With r2SCAN, we obtain for Ce₂NiO₂Se₂ (#115) a mean Bader charge on cerium atoms of 2.08 e, a mean Bader charge on nickel atoms of 0.26 e, a mean Bader charge on oxygen atoms of -1.28 e and a mean Bader charge on selenium atoms of -0.93 e.

With r²SCAN+U, we obtain for TiW(PO4)3 (R3c) a number of 2p electrons per oxygen atom in filled states of 5.0 and a normalized first moment of the occupied O 2p projected density of states about the VBM of -4.57 eV.

Calculations on hexagonal BaI₂ with r²SCAN shifted to the HSE06 gap with spin–orbit coupling yield a direct optical absorption onset E_onset at 1 μm⁻¹ of 4.43 eV, a computed optical absorption onset relative to Eg of 0.90 eV, a direct optical absorption onset E_onset at 10 μm⁻¹ of 4.96 eV, an α at 589 nm (direct transitions only) of 0.00 per μm and a photovoltaic efficiency limit of a 0.5 μm film from direct optical transitions of 0.2 %.

Calculations on Ca₂BiMnO₆ (#12) with r²SCAN+U yield an electron density-of-states effective mass of 1.0 m₀, an effective density of states for electrons at T = 300 K of 2.7e+19 cm⁻³, a ΔE to next CB (same spin) of 0.98 eV, an effective mass of holes of 2.5 m₀, a mh* (DOS) of 3.5 m₀ and a valence band effective density of states Nv at 300 K of 1.6e+20 cm⁻³.

With r²SCAN with spin–orbit coupling, we obtain for Lu₄N₂S₃ (#12) a valence-band spin-splitting energy of 0.00 meV, a valence-band spin-splitting constant of 0.00 eV Å, a conduction-band spin splitting Δc of 0.00 meV and a linear spin-splitting coefficient of the conduction band of 0.00 eV Å.

Calculations on Zr₄MoAl₃ (#123) with r2SCAN yield a number of 4d electrons per zirconium atom in filled states of 3.2, a DOS-weighted average of E − EF over occupied Zr 4d states of -1.89 eV, a number of 4d electrons per molybdenum atom in filled states of 5.4, a DOS-weighted average of E − EF over occupied Mo 4d states of -1.51 eV, a number of 3p electrons per aluminum atom in filled states of 2.2 and a DOS-weighted average of E − EF over occupied Al 3p states of -2.65 eV.

With r2SCAN, we obtain for Ca₃MoN₄ (#31) a hole eff. mass (c direction) of 3.1 m₀, a mh* (∥ a) of 3.6 m₀ and a hole effective mass along the b axis of 5.7 m₀.

With r2SCAN, we obtain for Pd₂Cu (#139) an ε″ (interband, 0.5 eV) of 54, an ε″ (interband, 0.75 eV) of 50, an ε″ (interband, 1 eV) of 40, an ε″ (interband, 1.25 eV) of 28, an ε″ (interband, 1.5 eV) of 24 and an ε″ (interband, 2 eV) of 16.

Calculations on Ag5PSe6 (C2/m) with r2SCAN yield an average Bader volume of Ag of 18.7 Å^3, an average Bader volume of P of 14.5 Å^3 and an average Bader volume of Se of 23.4 Å^3.

Calculations on C₂₇H₂₆O₅S (#1) with r²SCAN+rVV10 yield an electron density-of-states effective mass of 3.5 m₀, an effective density of states for electrons at T = 300 K of 1.6e+20 cm⁻³, a splitting between the lowest and second-lowest conduction bands of 0.08 eV, an effective mass of holes of 2.9 m₀, a mh* (DOS) of 5.1 m₀ and a valence band effective density of states Nv at 300 K of 2.9e+20 cm⁻³.

With r²SCAN+rVV10, we obtain for Ba₁₃Sn₈Si₆P₂₂ (#121) a number of 3p electrons per phosphorus atom in filled states of 4.2 and a normalized first moment of the occupied P 3p projected density of states about the VBM of -2.33 eV.

With r²SCAN+rVV10, we obtain for CsMo₃Te₃ (#176) a single-crystal elastic constant C11 of 37.1 GPa, a single-crystal elastic constant C12 of 17.0 GPa, a single-crystal elastic constant C13 of 13.7 GPa, a single-crystal elastic constant C33 of 171 GPa and a single-crystal elastic constant C44 of 16.8 GPa.

Calculations on Ti₃NbV₂(PO₄)₆ (#146) with r²SCAN+U yield a number of 3d electrons per titanium atom in filled states of 2.1, a normalized first moment of the occupied Ti 3d projected density of states about the VBM of -3.61 eV, a number of 4d electrons per niobium atom in filled states of 2.6, a normalized first moment of the occupied Nb 4d projected density of states about the VBM of -7.30 eV, a number of 3d electrons per vanadium atom in filled states of 3.4 and a normalized first moment of the occupied V 3d projected density of states about the VBM of -1.21 eV.

Calculations on BaPd₂Ge (#166) with r2SCAN yield a wavelength of the reflectance dip of 630 nm and a minimum reflectance of the dip of 46 %.

Calculations on Cu₄HgF₁₂ (#71) with r2SCAN yield a number of 3d electrons per copper atom in filled states of 8.9, a DOS-weighted average of E − EF over occupied Cu 3d states of -3.51 eV, a number of 5d electrons per mercury atom in filled states of 9.9, a DOS-weighted average of E − EF over occupied Hg 5d states of -5.13 eV, a number of 2p electrons per fluorine atom in filled states of 5.7 and a DOS-weighted average of E − EF over occupied F 2p states of -3.95 eV.

With r2SCAN, we obtain for K₃LuSi₂O₇ (#194) a nearest-neighbour Si–O distance of 1.62 Å, a nearest-neighbour Lu–O distance of 2.21 Å and a nearest-neighbour K–O distance of 2.79 Å.